Simulation summary

vdW-DF-cx run on orthorhombic ZnCd3Te2S2 [No. 25] finished: harmonic mean of the directional hole effective masses = 0.188 m₀, maximum zone-centre phonon frequency ω_max of the modelled cell = 283.2 cm^-1
TM run on monoclinic SnMoS2Te2 [No. 5] (remark: doubtful) finished: harmonic mean of the directional hole effective masses = 0.445 m₀